Computed values

Within r2SCAN with HSE06 band edges, S on O's site in Y3ONS2 (C2/m) (in the growth that favours it most) is found to have a defect formation energy E^f for a mid-gap Fermi level of 1.54 eV.

Substitutional Mn on the Ca site in calcium nitride fluoride (Ca$_2$NF) (Fd$\bar{3}$m, no. 227) (in the growth that favours it most) was studied in r2SCAN with HSE06 band edges, where its defect formation energy E^f for a mid-gap Fermi level equals 0.57 eV.